| Formula | Space group | Theory | Result |
|---|---|---|---|
| FeB-type manganese monoboride | Pnma | DFT (PBEsol) | plasma energy (carriers by spin, majority) 2.0 eV; states at Fermi level (carriers by spin, majority) 0.41 per eV per atom; electron phonon coupling lambda (carriers by spin, majority) 0.42; transport electron phonon coupling (carriers by spin, majority) 0.43; plasma energy (carriers by spin, minority) 3.0 eV; states at Fermi level (carriers by spin, minority) 0.19 per eV per atom |
| In$_2$Pd$_4$LaSr | P$\bar{6}$m2 | r2SCAN meta-GGA | plasma energy (a) 5.6 eV; plasma energy (c) 3.4 eV |
| tetradymite-type Hf2PTe2 | R-3m | r2SCAN meta-GGA | plasma energy 3.8 eV; root mean square Fermi speed 0.70 ×10⁶ m/s; states of both spins at Fermi level 0.29 per eV per atom; electron phonon coupling lambda 0.38; transport electron phonon coupling 0.53; phonon energy below which half of the transport coupling lies 11 meV |
| NbNi3 | Pmmn | r2SCAN meta-GGA | plasma energy 3.5 eV; root mean square Fermi speed 0.29 ×10⁶ m/s; coupling weighted logarithmic mean phonon energy 20 meV; coupling weighted root mean square phonon energy 22 meV; lambda times mean square phonon energy 150 meV²; phonon energy below which half of lambda lies 22 meV |